Simulation summary

PBEsol predicts that Rh3Ni2CuAl6 [C2/m] has a DOS within ~0.4 eV of EF of 0.451 states/eV per atom.
PBEsol predicts that Mo replacing vanadium in L12 VIr3 (site fraction 1/8) has a DOS within ~0.4 eV of EF of 0.689 states/eV per atom.
r²SCAN gives Au substituting for Rh (next to 4 Ni and 8 Rh) in Rh3Ni2 [I4/mmm] (1 in 15) a DOS within ~0.4 eV of EF of 1.591 states/eV per atom.
r²SCAN gives HfTa2Ge2 [P4/mbm] a DOS within ~0.4 eV of EF of 0.300 states/eV per atom.
PBEsol predicts that Co6NiAgCu4 [Cm] has a DOS within ~0.4 eV of EF of 1.015 states/eV per atom, a spin polarisation in the vicinity of the Fermi level of -67.35 %, a G_VRH of 76.65 GPa, a Young's modulus (Voigt–Reuss–Hill average) of 202.8 GPa, a highest zone-center phonon frequency of the computed cell of 294.8 cm⁻¹ and a maximum spin magnetic moment on a single atom of 1.685 μ_B.
HSE06 gives Pd7WAl16 [Fmmm] (small pair separation) a DOS within ~0.4 eV of EF of 0.314 states/eV per atom.
r2SCAN+rVV10 predicts that Y replacing Ti in L12 TiRh3 (x_Y = 25%) has a DOS within ~0.4 eV of EF of 0.853 states/eV per atom.
optB88-vdW predicts that Pt3ZnPb2 [Cmcm] has a DOS within ~0.4 eV of EF of 0.371 states/eV per atom.
PBEsol predicts that PtAg [Pmmn] has a DOS within ~0.4 eV of EF of 0.473 states/eV per atom.
r²SCAN predicts that LuPd2Si [Pnma] has a DOS within ~0.4 eV of EF of 0.355 states/eV per atom.
r²SCAN gives Zn substituting for Sn in WNi9Sn2 [P4/mmm] (1 in 8) a DOS within ~0.4 eV of EF of 0.713 states/eV per atom.
r2SCAN+rVV10 predicts that Ti4VO8 [C2/m] has a DOS within ~0.4 eV of EF of 0.382 states/eV per atom, a spin polarisation in the vicinity of the Fermi level of 17.28 % and a maximum spin magnetic moment on a single atom of 1.544 μ_B.
optB88-vdW predicts that PtSnNb2S8 [Pm] has a DOS within ~0.4 eV of EF of 0.342 states/eV per atom.
PBEsol predicts that U2IrC2 [I4/mmm] has a DOS within ~0.4 eV of EF of 1.605 states/eV per atom, a spin polarisation in the vicinity of the Fermi level of 35.01 % and a maximum spin magnetic moment on a single atom of 0.562 μ_B.
HSE12s+SOC gives Zr2NiSi3 [Fmmm] a DOS within ~0.4 eV of EF of 0.207 states/eV per atom.
r²SCAN gives Ba substituting for Gd in Gd2C3 [I-43d] (6.25% Ba) a DOS within ~0.4 eV of EF of 0.363 states/eV per atom, a spin polarisation in the vicinity of the Fermi level of -22.42 %, a total magnetization of the cell of 106.6 μ_B and a maximum spin magnetic moment on a single atom of 7.032 μ_B.
r²SCAN gives K2BaTa3O9 [P-3m1] a DOS within ~0.4 eV of EF of 0.149 states/eV per atom.
r²SCAN gives Sc2Ni2Si [Immm] a DOS within ~0.4 eV of EF of 0.694 states/eV per atom.
r2SCAN+D3(BJ) predicts that a neutral Sr vacancy (next to 4 Sn and 12 Zn) in Sr2Zn5Sn3 [P4mm] (30-atom supercell) has a DOS within ~0.4 eV of EF of 0.283 states/eV per atom.
SOGGA gives GdPd2Si3 [P6/mmm] a DOS within ~0.4 eV of EF of 0.516 states/eV per atom, a spin polarisation in the vicinity of the Fermi level of -28.15 % and a maximum spin magnetic moment on a single atom of 6.742 μ_B.
PBEsol predicts that CaMg4Ir [Pmma] has a DOS within ~0.4 eV of EF of 0.502 states/eV per atom.
PBEsol predicts that a neutral Pd vacancy (site 1 of 7) in Pt3Pd13 [Amm2] (32-atom cell) has a DOS within ~0.4 eV of EF of 1.635 states/eV per atom.
v2-sregTM gives WCoGe [P31m] a DOS within ~0.4 eV of EF of 0.817 states/eV per atom, a spin polarisation in the vicinity of the Fermi level of -21.11 % and a maximum spin magnetic moment on a single atom of 0.930 μ_B.
r2SCAN+SOC predicts that Si replacing As (8-fold site) in La2Ir4InAs3 [P-4m2] (site fraction 1/12) has a DOS within ~0.4 eV of EF of 0.492 states/eV per atom.